Calculated properties

When dissociation of adsorbed CH₃CH(CH₃)N into CH₃C(CH₃)N* and H* on Al-terminated NiAl(100) is calculated with r²SCAN+rVV10//rev-vdW-DF2 (remark: the same calculation in rev-vdW-DF2 missed its lab check), the barrier height from the adsorbed reactant to the transition state is 0.13 eV. We ran HSE06 on r²SCAN geometries on an O atom (bonded to 2 In and 1 Ga; 3.45 Å from the defect) at interstitial H (charge -1; as a hydroxyl; nearest metals Ga at 2.5 Å, In at 2.7 Å, In at 2.8 Å, In at 3.0 Å and Ga at 3.0 Å) in amorphous In-Ga-Zn oxide (In:Ga:Zn = 2:3:1) (remark: such values missed their lab check; a learned potential made the glass; it may ionize in a larger cell; metals trap two of the electrons, and in HSE06 such forms are almost never as stable as charge +1) and found that its ¹⁷O QCC (C_Q) is 5.72 MHz. When a single Ni adatom at a close-packed step of Ag(100) is calculated with DFT-PBEsol (remark: the same calculation in r2SCAN+rVV10 missed its lab check on metal adatoms; the adatom is metastable, as it's lower once it enters or rearranges the surface; functionals disagree on its spin), the energy change on adsorbing a free atom at the step's foot (negative if bound) is -3.921 eV. We ran r²SCAN molecular dynamics on the recoil ejection of SiF2(OH) from the surface of reconstructed amorphous SiO₂ surface with free OH, with 5.5 HF/nm² added (T = 0 K, supercell area 1.45 nm², one trajectory following a 14.24 eV outward normal recoil of the whole SiF₂(OH) species, with its Si atom 1.40 Å deeper than the topmost atom and 1 Si–O bond to the surface) (remark: a learned potential made the glass) and found that its SiF₂(OH) kinetic energy perpendicular to the surface at 10.3 fs is 12.20 eV, its SiF₂(OH) kinetic energy perpendicular to the surface at 19.3 fs is 9.72 eV, its SiF₂(OH) kinetic energy perpendicular to the surface at 31.3 fs is 6.78 eV, its SiF₂(OH) kinetic energy perpendicular to the surface at 44.8 fs is 4.21 eV, its SiF₂(OH) kinetic energy perpendicular to the surface at 62.8 fs is 2.11 eV and its SiF₂(OH) kinetic energy perpendicular to the surface at 91.3 fs is 0.98 eV. When a free-standing 0.45 nm thick (100) film of TaC in Fm-3m (2 atomic layers) is calculated with DFT-r2SCAN, the relaxed interlayer distance between layers 1 and 2 from the top is 2.148 Å. We ran r²SCAN+rVV10 on a gain peak (mostly the scissor of CH2 bonded to two C) in the infrared difference spectrum (after less before, reacting groups only, field normal to the surface, 20 cm-1 line width) of the step O-H* + Ru(EtCp)(dmpd) → O-Ru(EtCp)* + Hdmpd (dmpd = 2,4-dimethylpentadienyl) on hydroxylated monoclinic HfO₂(-111) with terminal and bridging OH densities of 2.3 and 2.3 nm⁻² respectively (1.3 nm² per periodic cell) (remark: such values missed their lab check in r2SCAN+rVV10; the product may have lower forms) and found that its ν̃_harm is 1454 cm-1. When the reaction Si(CH3)(N(C(CH3)(NCH(CH3)2))(CH(CH3)2))* → SiN(C(CH3)(NCH(CH3)2))(CH(CH3)2)* + CH3* on Co(0001) is calculated with rev-vdW-DF2 (remark: this method missed its lab check), the barrier height from the adsorbed reactant to the transition state is 1.60 eV. When the B_Si–H complex near the interface between SiO₂ and the polar faces of 4H-SiC (depth 3.7 Å in the 4H-SiC, SiO₂ on Si-face (0001), interface 1) is calculated with DFT-HSE06 (remark: one site in one model; this method missed its lab check), the A_iso(11B) of the atom with the highest spin population, q = -1 is 37.4 MHz. When the reaction Ge2H6(g) → GeH3* + GeH3* (dissociative adsorption; GeH3 goes to the Ge atom and GeH3 to the Sn atom) at neighbouring atoms of two dimers in one row (bare Ge and bare Sn) on otherwise H-covered Ge(001) with a (2×1) reconstruction (in-plane supercell area 2.56 nm²) is calculated with transition-state theory on rev-vdW-DF2//r²SCAN+rVV10 (remark: r2SCAN+rVV10 missed its lab check on barriers; a lower path may exist), the log10 r (r in s⁻¹ per free site), from the gas phase at 1 Torr and 300 °C is -2.6, the log10 r (r in s⁻¹ per free site), from the gas phase at 1 Torr and 400 °C is -2.1, the log10 r (r in s⁻¹ per free site), from the gas phase at 1 Torr and 500 °C is -1.6, the log10 of the surface reaction rate constant in s⁻¹, starting from the adsorbed state, at 300 °C is 4.8, the log10 of the surface reaction rate constant in s⁻¹, starting from the adsorbed state, at 400 °C is 5.9 and the log10 of the surface reaction rate constant in s⁻¹, starting from the adsorbed state, at 500 °C is 6.7. We ran rev-vdW-DF2 on IrO* dissociation to Ir* and O* on the Ir(100) surface (remark: a much lower path may exist) and found that its iridium-oxygen distance in the activated complex (bond being broken) is 2.67 Å, its transition-state imaginary-mode wavenumber with immobile slab atoms, sign dropped is 149 cm-1, its transition-state net Bader charge of the adsorbate is -0.79 e and its ΔZPE‡ (forward) is -0.04 eV. When the etch reaction LaCl3(s) + Hacnac(g) → LaCl2(acnac)(g) + HCl(g) (acnac = 4-iminopent-2-en-2-olate) of bulk LaCl3 in P63/m is calculated with HSE06-D3(BJ)//r²SCAN+rVV10 (remark: only r2SCAN+rVV10 has a lab check's verdict), the overall ΔE per removed atom is 3.39 eV. We ran rev-vdW-DF2 on Rh(100) with an adlayer of C atoms (slab cell with a surface area of 1.16 nm²) and found that its Φ at 0.9 adsorbates per nm² is 5.42 eV, its adsorbate Bader charge, averaged over the adlayer, at 0.9 adsorbates/nm² is -0.55 e, its Φ at 3.4 adsorbates per nm² is 5.57 eV, its adsorbate Bader charge, averaged over the adlayer, at 3.4 adsorbates/nm² is -0.56 e, its Φ at 5.2 adsorbates per nm² is 5.68 eV and its adsorbate Bader charge, averaged over the adlayer, at 5.2 adsorbates/nm² is -0.54 e. We ran PBEsol on HSE06 geometries on the N_O-Zn_In associate in cubic In₂O₃ (charge +3, spin 1/2, on the In site with 6 O at a mean 2.19 Å, about C1 symmetry, nucleus: Zn with 1 N at 1.93 Å and 3 O at 1.93 to 1.95 Å, part of the defect, 1.93 Å from the atom with the most spin) (remark: the isotropic part lacks core polarization) and found that its isotropic part of the zinc-67 hyperfine coupling is 18.4 MHz and its ⁶⁷Zn anisotropic hyperfine constant b (A∥ = a + 2b) is 5.70 MHz. We ran LAK on r²SCAN geometries on heavily doped CdTe (F-43m) with 6.25% substitution of Te by Cl ([Cl] = 9.0×10²⁰ cm⁻³) (periodic doping, neutral charge state, lattice vectors held at pristine r2SCAN+rVV10 values, SOC off) (remark: the same calculation in HSE06 missed its lab check; the mass is rough, as the band is strongly mixed; the sampled k-points may miss some valleys) and found that its optical effective mass of electrons m*_opt is 0.378 m₀ and its ω_p (unscreened) is 1.81 eV. When solid Lu(C8H17N2)3 (C8H17N2 has SMILES CC[N-]C(C)=NC(C)(C)C) (molecular solid, P21/c, 4 f.u. per primitive cell, assumed isostructural with the gadolinium analogue) is calculated with PBE0-D4//rev-vdW-DF2 (remark: the same calculation in rev-vdW-DF2 missed its lab check on differences between like compounds), the magnitude of the static lattice energy (vibrations neglected) is 118.3 kJ mol⁻¹, the enthalpy of sublimation at 298 K, estimated as the static sublimation energy minus 2RT is 113.4 kJ mol⁻¹ and the D4 dispersion contribution to the static sublimation energy is 150.3 kJ mol⁻¹. We ran LC-ωPBE-D3(BJ)/SMD//B3LYP-D4 on aqueous H₃O⁺-assisted hydrolysis of the B-N bond of the B(NH₂)₂-NHB(NH₂)₂ cluster, a model of boron nitride (3 additional explicit water molecules, 1 M etchant, associative mechanism) (remark: this method missed its lab check; probably overstates the barrier, as another protonated group would leave first) and found that its Δ‡G at 25 °C (greatest increase from the reactants or any preceding local minimum) is 57.4 kJ mol⁻¹ and its per-bond log10 TST rate (rate in s⁻¹) for 1 M etchant at T = 25 °C is 2.7.